Formula  expt.  Theory  Remark  Result
ScRh/BP(001) Schottky junction  -  r2SCAN meta-GGA  -  energy per unit interface area 0.83 J/m²
InSb/In0.625Al0.375Sb, strained to InSb (110)  -  HSE06+SOC  -  electron barrier from the first layer into the second layer 0.258 eV; hole barrier from the first layer into the second layer 0.093 eV; calculated band gap Eg of the first layer 0.077 eV; calculated band gap Eg of the second layer 0.428 eV
monolayer ZrSe2 on Co(0001)  -  r2SCAN+rVV10 with HSE06 band edges  this method failed a lab check: a barrier's change between two contacts, against spectra  Schottky barrier height for electrons 0.276 eV; Schottky barrier height for holes 0.766 eV
orthorhombic TiSi(210)/orthorhombic ScGe(001)  -  r2SCAN+rVV10  -  W_sep 2.01 J/m²; shortest nearest-neighbor distance across the interface 2.35 Å; ΔΦ (film relative to the substrate) 0.73 eV
bcc Na(100)/cubic ScN(100)  -  r2SCAN+rVV10  this method failed a lab check: work of separation  W_sep 0.44 J/m²
WIr3/6H-SiC(000-1) Schottky junction  -  r2SCAN with HSE06 band edges  this method failed its lab check  Schottky barrier height for electrons 1.68 eV; Schottky barrier height for holes 1.23 eV
Cu(111) on TiSi2(001) (C49 structure)  -  r2SCAN+rVV10  this method failed its lab check  W_sep 3.00 J/m²; work of adhesion (lesser of the work of separation and twice the metal surface energy) 3.00 J/m²; θc 52 °
monoclinic PbTi3O7(001)/cubic ZnSe(111)A  -  r2SCAN+rVV10  -  W_sep 0.79 J/m²; shortest nearest-neighbor distance across the interface 2.02 Å; interface dipole potential step ΔV 0.04 eV
a-Zr0.8B0.2O1.63N0.18/monolayer MoS2 heterojunction  -  dielectric-dependent PBE0  a learned potential made the glass; this method failed its lab check  calculated dielectric film band gap (Eg) 4.986 eV
tetragonal SrS2(112)/sulvanite-type Cu3TaTe4(110) interface  -  r2SCAN+rVV10 with HSE06 band edges  -  hole barrier from the film into the substrate -0.30 eV; electron barrier from the substrate into the film 0.44 eV
Zn0.1875Mg0.8125Se/MgS, strained to GaAs (001)  -  HSE06+SOC  -  electron barrier from the first layer into the second layer 0.260 eV; hole barrier from the first layer into the second layer 1.056 eV; calculated band gap Eg of the first layer 3.219 eV; calculated band gap Eg of the second layer 4.534 eV
rhombohedral SnSb2Te4(0001)/zinc-blende ZnTe(111)B  -  r2SCAN+rVV10  -  W_sep 0.23 J/m²; shortest nearest-neighbor distance across the interface 3.97 Å; interface dipole potential step ΔV 0.09 eV
In0.25Al0.75N/Al0.0625Ga0.9375N on GaN(0001)  -  HSE06+SOC  -  calculated band gap Eg of the first layer 3.569 eV; calculated band gap Eg of the second layer 3.346 eV
Au/ZnO(0001) Schottky junction  Au on ZnO: Schottky barrier for electrons = 0.65 eV (nonpolar face, vacuum-cleaved, internal photoemission)  r2SCAN with HSE06 band edges  this method failed its lab check  Schottky barrier height for electrons 0.32 eV; Schottky barrier height for holes 2.17 eV
AlAs0.125P0.875/Al0.0625Ga0.9375As, strained to In0.25Al0.75P (001)  -  HSE06+SOC  -  electron barrier from the first layer into the second layer 0.435 eV; hole barrier from the first layer into the second layer -1.003 eV; calculated band gap Eg of the first layer 2.016 eV; calculated band gap Eg of the second layer 1.448 eV
tetragonal SnO2(100)/cubic La2O3(110)  -  r2SCAN+rVV10  -  W_sep 0.82 J/m²; shortest nearest-neighbor distance across the interface 1.95 Å; interface dipole potential step ΔV 1.94 eV
BaTiO3/BiScO3 on BaTiO3(001)  -  a dielectric-dependent hybrid+SOC  -  hole barrier from the first layer into the second layer -0.690 eV; calculated band gap Eg of the first layer 3.187 eV; calculated band gap Eg of the second layer 3.520 eV
hexagonal Tc(10-11) on tetragonal Cu2CdSnS4(103)  -  r2SCAN+rVV10 with HSE06 band edges  this method failed a lab check: a barrier's change between two metals on one substrate  Schottky barrier height for electrons 0.52 eV; Schottky barrier height for holes 0.55 eV
orthorhombic InGaN2(010) [wurtzite (10-10)]/rock-salt CdO(100)  -  r2SCAN+rVV10  -  W_sep 1.46 J/m²; shortest nearest-neighbor distance across the interface 2.20 Å; interface dipole potential step ΔV 1.09 eV
tetragonal Mn2Au(001) on orthorhombic BaCl2(100)  -  r2SCAN+rVV10 with HSE06 band edges  this method failed a lab check: a barrier's change between two metals on one substrate  Schottky barrier height for electrons 1.62 eV; Schottky barrier height for holes 4.63 eV
β-Al1.5Ga0.5O3/β-Ga2O3 on β-AlGaO3(010)  -  a dielectric-dependent hybrid+SOC  -  electron barrier from the first layer into the second layer -1.549 eV; calculated band gap Eg of the first layer 6.927 eV; calculated band gap Eg of the second layer 5.234 eV
hexagonal TaB2(0001)/β-Ta2N(0001)  -  r2SCAN+rVV10  -  W_sep 7.39 J/m²; shortest nearest-neighbor distance across the interface 2.36 Å; ΔΦ (film relative to the substrate) 1.44 eV
F-43m GaAs(110) on R-3 CaPtF6(01-12)  -  r2SCAN+rVV10 with HSE06 band edges  -  hole barrier from the film into the substrate 3.93 eV; electron barrier from the substrate into the film 0.59 eV
ReSi/Si(001) Schottky junction, with B segregated at the interface  -  r2SCAN meta-GGA  -  energy per unit interface area 1.54 J/m²